Calculations on an O atom (bonded to 1 In and 2 Ga at 1.86 to 2.17 Å) in amorphous In-Ga-Zn oxide (In:Ga:Zn = 3:2:1) (defect-free, quenched sample 1) with LAK on r²SCAN geometries (remark: such values missed their lab check; a learned potential made the glass) yield a ¹⁷O NMR quadrupolar coupling parameter C_Q of 4.89 MHz.
With rev-vdW-DF2, we obtain for H2* + F* → HF* + H* on an Si-terminated TaSi2(10-12) slab (remark: DFT didn't follow the whole path) a length of the breaking H-H bond at the TS of 1.08 angstrom, a forming H-F bond distance at the TS of 1.12 angstrom, an absolute value of the transition-state imaginary frequency, frozen slab of 296 1/cm, a net charge on the adsorbate at the saddle point (Bader partitioning) of -0.64 e and a change in forward activation energy on including zero-point energy of 0.04 eV.
With r2SCAN meta-GGA, we obtain for an O atom (bonded to 2 In and 2 Zn; 3.83 Å from the defect) at interstitial H (charge -1; as a hydroxyl; nearest metals Zn at 2.4 Å, Zn at 2.4 Å, In at 2.5 Å, Ga at 2.6 Å and In at 2.6 Å) in a-InGaZnO4 cooled at a rate of 270 × 10¹² K/s (remark: such values missed their lab check; a learned potential made the glass; metals trap two of the electrons, and in HSE06 such forms are almost never as stable as charge +1) a ¹⁷O NMR quadrupolar coupling parameter C_Q of 2.83 MHz and a quadrupole asymmetry parameter η of 0.35.
With r²SCAN+rVV10, we obtain for the reaction O-SiH3* + H → O-SiH2* + H2 (hydrogen abstraction by a radical; following O-H* + SiH3(NiPr2) → O-SiH3* + HNiPr2; the grafted Si is bonded to one O of the surface) on α-cristobalite SiO2(101) with 4.9 single silanols per nm² (1.63 nm² cell) a H-H distance at the transition state (a bond that the reaction forms) of 1.93 Å and a saddle-point distance R(Si···H) of the bond broken in the reaction of 1.49 angstrom.
Calculations on the first intermediate along the Si–N bond-breaking pathway for Si(NH2)2F-NHSiH3 (SiN_x cluster model) + HCl in water (3 further explicit waters, etchant at 1 mol/L, its parts already together, associative path; at this point: adduct) with ωB97M-V/SMD//B3LYP-D4 yield a Wiberg index of the scissile Si–N bond to the leaving group of 0.77, a central Si atomic charge (IAO) of 1.81 e, an IAO partial charge of the leaving nitrogen atom of -1.19 e and a new-bond Si–O Wiberg index of 0.43.
Calculations on Ca and Hf co-doped wurtzite AlN (25% and 25% of cation sites, respectively) (zero pressure, single Al24Ca12Hf12N48 SQS realization, uniform (no nucleation or domain walls) switching through the layered hexagonal structure) with HSE06 on r²SCAN+rVV10 geometries yield a calculated E_gap (at the transition state) of 2.0 eV.
Calculations on Ti(NH)Cl2(ads) → TiNCl2(ads) + H(ads) on TiN(100) with mixed N/Ti termination with RPBE//rev-vdW-DF2 (remark: this method puts whole depositions too far uphill) yield a reaction energy at infinite separation of the adsorbed species of 0.68 eV.
With CCSD(T)//ωB97X-D3(BJ), we obtain for the loss of F⁻ from SeF2 on gas-phase electron attachment to leave neutral SeF (remark: not checked against measurements) a reaction threshold energy from thermochemistry at 0 K of 0.23 eV.
With HSE06 on r²SCAN geometries, we obtain for an O atom (neighbours Zn at 1.94 Å (which has 4 O), Zn at 2.14 Å (5 O), In at 2.16 Å (6 O), In at 2.17 Å (4 O); 3.04 Å from the defect) at an O vacancy (charge +1; the missing O was bonded to 4 In; nearest metals In at 1.9 Å, In at 2.1 Å, In at 2.4 Å, In at 2.9 Å and In at 3.7 Å) in indium zinc oxide (amorphous, 5 In per 1 Zn) (remark: not checked against measurements; a learned potential made the glass; it may ionize in a larger cell; this form is never the stable one in HSE06) an isotropic ¹⁷O hyperfine constant a_iso of -46.7 MHz, a ¹⁷O hyperfine principal value (smallest in magnitude) of -36.2 MHz, an oxygen-17 principal hyperfine parameter A of intermediate magnitude of -36.4 MHz and an oxygen-17 principal hyperfine parameter A of largest magnitude of -67.5 MHz.
With transition-state theory on rev-vdW-DF2//r²SCAN+rVV10, we obtain for the reaction [C6H13S]* + Mo(CO)6 → [C6H13S]Mo(CO)5* + CO at a full inhibitor layer of hexanethiol (bound by HexSH + OH* → C6H13S* + H2O; 4.5 per nm²) on non-crystalline Al2O3 with 7.2 surface OH groups per square nanometer (surface cell area 1.11 nm², p = 10 Pa) (remark: not checked against measurements; from a constrained structure, not a true saddle; one patch of a glass that a learned potential made; the slab has a lower form; with estimated vibrations) an Arrhenius activation energy of the reaction from the adsorbed state at 250 °C of 3.05 eV, a lg(k/s⁻¹) for the reaction starting from the adsorbed state, 250 °C of -17.2, a log10(k_−1/s⁻¹) for the reverse step at 250 °C of 1.0 and a lg of the reactive collision probability at the surface at 250 °C of -31.1.
With r2SCAN meta-GGA, we obtain for P substituting for Hf (PHf) in monoclinic hafnium oxide (spin state with total moment 1 μB for defect charge 0 and 0 μB for defect charge -1) (remark: one charge is never the lowest (negative U); such energies were too low in their lab check) a vertical emission energy for radiative electron capture at charge state 0 of 1.30 eV and a vertical excitation energy from the defect level to the CBM, initial charge state -1 of 3.71 eV.
With RPBE, we obtain for O at the Σ17 (530)[001] symmetric tilt grain boundary in bcc Mo (1.15 solute atoms per nm²) (remark: the same calculation in r2SCAN missed its lab check) a ΔE_seg of the lowest-energy segregation site vs. the most stable bulk Mo site (negative = favourable) of -2.09 eV.
Calculations on the transition state for diffusion of P into the Al-terminated γ-TiAl(110) surface (indices of the four-atom cell, 1.5 P atoms/nm², between its most stable site on the surface and that up to 2.15 Å deep) with rev-vdW-DF2 (remark: the saddle leads to a state with a displaced host atom) yield a Δr_max (host atoms) of 2.48 angstrom and an E_strain(host) of 2.92 eV.
With r²SCAN-D4//ωB97X-D3(BJ), we obtain for the unimolecular decomposition of C2HF(g) to C2F(g) and H(g) (parent molecule: fluoroacetylene) (remark: not checked against measurements) a bond dissociation energy D_0 of 5.49 eV.
With r2SCAN meta-GGA, we obtain for an O atom (bonded to 1 Ga and 2 Zn; 3.03 Å from the defect) at an O vacancy holding one H (charge +1; as H on metal; the missing O was bonded to 4 Zn; nearest metals Zn at 1.7 Å, Zn at 2.1 Å, Zn at 2.8 Å, Zn at 3.2 Å and Zn at 3.6 Å) in gallium zinc oxide (amorphous, 1 Ga per 5 Zn) (remark: not checked against measurements; a learned potential made the glass; includes a lasting rearrangement of the glass; without the cell's charged background, about 0.2 eV higher per unit of positive charge; with the core hole its sign may differ) an initial-state chemical shift of the O 1s binding energy from its mean in the defect-free film of -0.09 eV and an initial-state O 1s core-level binding energy shift relative to the same atom in the defect-free structure of 0.01 eV.
With B2GP-PLYP-D3(BJ)//ωB97X-D3(BJ), we obtain for gaseous AlMe(SiMe3) (name: methyl(trimethylsilyl)aluminium) (remark: not checked against measurements) an ionization energy without geometry relaxation of 6.42 eV, an adiabatic ionization potential of 5.62 eV, a vertical EA of 0.55 eV, an adiabatic electron affinity EA_ad of 0.98 eV and an anion VDE of 1.32 eV.
Calculations on the reaction Mg (adatom) + Al (top layer) → Mg (top layer) + Al (adatom) (an adatom's exchange into the top layer) on bare AlN(10-10) (1.23 nm² surface cell) with rev-vdW-DF2//r²SCAN+rVV10 (remark: not checked against measurements) yield a reaction energy ΔE of 0.25 eV.
With optB88-vdW//rev-vdW-DF2, we obtain for the reaction Al(CH3CH(CH2)CH3)Cl* → AlCl* + CH3CH(CH2)CH3* on Al-terminated θ-CuAl2(001) (remark: the same calculation in rev-vdW-DF2 missed its lab check) an activation energy (Ea) relative to the adsorbed reactant state of 0.62 eV.
With r²SCAN+rVV10 on rescaled rev-vdW-DF2 geometries, we obtain for Cl substituting for one Si atom in the top layer of the Ni/Si-terminated NiSi(010) surface (cell edges b₀ < a₀ < c₀, Cl sits off the site in the optimized structure) (remark: the same calculation in rev-vdW-DF2 missed its lab check on pure metals) an E_sub (Cl from HCl(g) − ½H2(g), Si to Si(s)) of -0.69 eV and an energy of segregation from the corresponding site 5.0 Å deep to this site (negative if favorable) of -3.92 eV.
With r²SCAN (VASP), we obtain for As-site Sn at the (111) ESF in gallium arsenide (GaAs) (F-43m, No. 216) (net charge -1, measured from its energy in the bulk on whichever side of the polar fault is lower in energy) (remark: not checked against measurements; uncertain by about 0.005 eV from the potential step across the fault) a segregation energy in a cubic-stacked layer 1.2 Å from the fault centre towards the cation face of 0.004 eV, an E_site (hexagonal stacking, 2.0 Å from the fault midplane toward the anion face) of -0.010 eV, a segregation energy in a hexagonally stacked layer 4.5 Å from the fault centre towards the cation face of -0.009 eV, a relative defect energy ΔE at a cubic (k) site 5.3 Å from the fault mid-plane towards the anion-polar face of -0.001 eV and a relative defect energy ΔE at a cubic (k) site 8.6 Å from the fault mid-plane towards the anion-polar face of 0.000 eV.
With r2SCAN meta-GGA, we obtain for scandium trialuminide (Al3Sc) (Pm-3m, No. 221) (L1_2 phase, under uniaxial tensile stress along [100]) (remark: past the first instability in r2SCAN) a σ_true (tension, ε = 30%) of 19.4 GPa, a σ_true (tension, ε = 32.5%) of 19.2 GPa and a σ_true (tension, ε = 35%) of 18.8 GPa.
With HSE06-D3//r²SCAN+rVV10, we obtain for an adsorbed Br atom on Si(100)-2×1 with each dimer capped by one OH and one H and all OH groups along one side of the row (adsorbate surface density 0.85 × 10¹⁸ m⁻²) (remark: not checked against measurements; the program warned about an electronic state; a self-trapped state could be lower; the gap nearly closes, so it's sensitive to the cell and method) an adsorption energy (negative if bound) of -1.24 eV and an adsorption energy referenced to half a gas-phase Br2 molecule of -0.09 eV.
Calculations on Cu at a substitutional site (CuIr) in iridium (Ir) (Fm-3m, No. 225) with r2SCAN meta-GGA yield a relaxation volume V_rel calculated with a supercell of 216 lattice sites of -2.0 Å³, a minimum interatomic distance between the defect atom and Ir of 2.71 angstrom and a Bader charge on the Cu point-defect atom of 0.40 e.
With r²SCAN+rVV10, we obtain for hydroxylated wurtzite ZnO(0001), with 5.6 bridging OH per nm² (1.08 nm² cell) (remark: the polar slab has an unscreened field) a valence band edge of the top half of the slab, referenced to the vacuum level of -4.23 eV and a vacuum-referenced CBM projected on the upper half of the slab of -2.66 eV.